compound & space group & case & theory & remark & result \\
\hline
CrCoCl4 & Cmmm & at 2 GPa & DFT (PBEsol) & - & net magnetic moment μ 0.17 μB/atom \\
NiCu4Al2 & R3m & +2.25% biaxial strain in (0001), no Poisson relaxation & EAM (force field) & doubtful: it relaxed to a cell whose proportions differ from the given one's by over 8% & strain energy 7.295 meV atom⁻¹; ⟨σ_∥⟩ (tension positive) 3.909 GPa \\